First-principles data

Formula	Space group	Theory	Formation energy per atom [eV/atom]
HfTa2Fe	P4/mmm	DFT (LDA)	-0.07
orthorhombic CrTa5C6	Cmmm	DFT-PBE	-0.53
tetragonal SnTl2Ca	P4/mmm	DFT-PBEsol	-0.35
NbMoTe3	P21/m	PET-MAD-S 1.6 (machine-learned potential)	-0.33